{"formula": "PbLaS2F", "sg": "P4/nmm", "case": "on the lattice of BaLaS2F", "xc": "HSE", "mean distance to the nearest neighbour [Å]": 2.691, "mean distance from the Pb site to its 4 nearest neighbours [Å]": 2.584}
{"formula": "MgY3O", "sg": "Pm-3m", "case": "on the lattice of MgLa3O", "xc": "GGA-PBEsol", "mean distance to the nearest neighbour [Å]": 2.731, "mean distance from the Y site to its 2 nearest neighbours [Å]": 2.522}
{"formula": "SiCN2", "sg": "No. 31", "case": "+3% equibiaxial strain in (001), other strain components zero", "xc": "r²SCAN", "mean distance to the nearest neighbour [Å]": 1.561, "shortest distance from C to its first shell of neighbours [Å]": 1.472, "longest distance from C to its first shell of neighbours [Å]": 1.601}
{"formula": "ScCa2BiO6", "sg": "No. 146", "case": "[0001], [11-20] shear strain component = +3.38%", "xc": "r²SCAN", "mean distance to the nearest neighbour [Å]": 2.117, "shortest distance from Ca to its first shell of neighbours [Å]": 2.313, "longest distance from Ca to its first shell of neighbours [Å]": 2.504}